First-principles data

Within r²SCAN, intermetallic AgAu6Zn3 [#11] is found to have a bare plasma frequency ω_pl of 7.13 eV, an rms electron group velocity at E_F of 11.2 ×10⁵ m/s, a ρ_0 × λ of 11.3 ×10⁻¹⁶ Ω m², a smallest intraband plasma frequency of 6.74 eV, a largest principal value of ω_p of 7.55 eV and an electrical resistivity times electron mean free path (ρ·λ) for transport along the best axis of 10.2 ×10⁻¹⁶ Ω m².
Within r2SCAN+rVV10, the sodium bismuth manganese selenide NaBiMnSe3 [#11] is found to have a magnitude of e²qQ/h at the Bi site of 149 MHz, a highest Bi NQR frequency of 24.7 MHz, a V_zz at the Mn nucleus of -0.79 ×10²¹ V/m², a Mn quadrupolar asymmetry parameter η_Q of 0.83, a magnitude of e²qQ/h at the Mn site of 6.30 MHz and a highest Mn NQR frequency of 1.71 MHz.
the calcium platinum antimonide Ca2Pt3Sb [#166] was studied in r²SCAN, where its absorption cross section per unit volume of a small sphere in water from 400 to 700 nm equals 25 μm²/μm³ and its absorption cross section per unit volume of a small sphere in water from 700 to 1350 nm equals 5.0 μm²/μm³.
Within r²SCAN, Ti2Fe2Ir2InGa [#115] is found to have an enthalpy of formation of -0.48 eV atom⁻¹.
Within r²SCAN, intermetallic BaPd2In4 [#62] is found to have an occupation n_5p per Ba atom of 5.9, a normalized first moment of the occupied Ba 5p projected density of states about E_F of -13.76 eV, an occupation n_4d per Pd atom of 9.4, a normalized first moment of the occupied Pd 4d projected density of states about E_F of -3.08 eV, an occupation n_5s per In atom of 1.2 and a normalized first moment of the occupied In 5s projected density of states about E_F of -5.45 eV.
La7AsN5 [#63] was studied in r²SCAN, where its mean atoms-in-molecules (AIM) charge on La equals 1.56 e, its mean atoms-in-molecules (AIM) charge on As equals -1.75 e and its mean atoms-in-molecules (AIM) charge on N equals -1.83 e.
Within r²SCAN, SrMgPt2Zn2 [P-3m1] is found to have an ε′(633 nm) of -4.6 and a dielectric loss factor ε″ at 633 nm wavelength of 11.
Within r2SCAN+U, CsTi(SO4)2 [#2] is found to have a μ_Ti of 0.73 Bohr magnetons.
Within r2SCAN+rVV10, C15H12Br2N2O3 [#9] is found to have an enthalpy of formation of -0.14 eV atom⁻¹.
intermetallic ZrTa2Mo [#71] was studied in r²SCAN, where its 44 component of the elastic stiffness tensor in Voigt notation equals 77.4 GPa, its 55 component of the elastic stiffness tensor in Voigt notation equals 75.1 GPa and its 66 component of the elastic stiffness tensor in Voigt notation equals 42.6 GPa.
Within r²SCAN, CuS2O7 [P-1] is found to have a 45 component of the elastic stiffness tensor in Voigt notation of 6.1 GPa, a 46 component of the elastic stiffness tensor in Voigt notation of -10.9 GPa and a 56 component of the elastic stiffness tensor in Voigt notation of -4.8 GPa.
Within r²SCAN, the lithium titanium cobalt silicide LiTiCoSi [#216] is found to have a Bader volume averaged over Li sites of 2.7 Å3, a Bader volume averaged over Ti sites of 10.2 Å3, a Bader volume averaged over Co sites of 15.6 Å3 and a Bader volume averaged over Si sites of 17.8 Å3.
the rubidium scandium sulfide RbSc5S8 [#12] was studied in r²SCAN, where its n-type DOS effective mass equals 2.9 m_e, its conduction-band effective DOS at 300 K equals 1.3e+20 cm⁻³, its ΔE to next CB equals 0.25 eV, its hole effective mass equals 0.78 m_e, its hole density-of-states effective mass equals 1.5 m_e and its effective valence band density of states (300 K) equals 4.7e+19 cm⁻³.
Within r2SCAN+rVV10, C22H36N4O8 [#2] is found to have a V/N of 8.2 A^3/atom.
Within r²SCAN, La2SiO4Te [#57] is found to have an enthalpy of formation of -3.24 eV atom⁻¹.
Within r²SCAN, intermetallic PtCuAl4 [#123] is found to have a ρλ along the worst axis of 11.4 ×10⁻¹⁶ Ω m².
intermetallic TiRhPdSn [#119] was studied in r²SCAN, where its ε_2^inter(3 eV) equals 21 and its ε_2^inter(5 eV) equals 7.2.
Within r²SCAN, Mg13Rh [C2/m] is found to have an absorption cross section per unit volume of a small sphere in water from 400 to 700 nm of 9.1 μm²/μm³ and an absorption cross section per unit volume of a small sphere in water from 700 to 1350 nm of 2.3 μm²/μm³.
Within r²SCAN, intermetallic YZn4Ga2 [#65] is found to have a 44 component of the elastic stiffness tensor in Voigt notation of 55.1 GPa, a 55 component of the elastic stiffness tensor in Voigt notation of 47.3 GPa and a 66 component of the elastic stiffness tensor in Voigt notation of 44.8 GPa.
Within r2SCAN+rVV10, the francium lithium lanthanum iodide Fr2LiLaI6 [#225] is found to have a nearest-neighbour bond length d(Li–I) of 2.93 Å, a nearest-neighbour bond length d(La–I) of 3.13 Å and a nearest-neighbour bond length d(Fr–I) of 4.29 Å.
Within r²SCAN, the 193Ir Mössbauer spectrum of SrCa3Ir [C2/m] is found to have an Ir Mössbauer isomer shift with respect to iridium metal of 2.40 mm/s.
Within r²SCAN, the indium hafnium sulfide In2Hf3S6 [#12] is found to have a nearest-neighbour bond length d(Hf–S) of 2.55 Å and a nearest-neighbour bond length d(In–S) of 2.95 Å.
Ba4OCl6 [P63mc] was studied in r2SCAN+rVV10 shifted to the HSE06 gap, where its energy at which direct absorption first reaches 1 per micrometre equals 6.19 eV, its calculated absorption onset relative to the band gap equals 0.23 eV, its energy at which direct absorption first reaches 10 per micrometre equals 6.59 eV, its α_dir(589 nm) equals 0.00 per μm and its ideal solar cell efficiency η (thickness L = 0.5 μm, direct absorption) equals 0.0 %.
Within r²SCAN, CuPd3Se6 [R3] is found to have a calculated E_gap of 0.00 eV.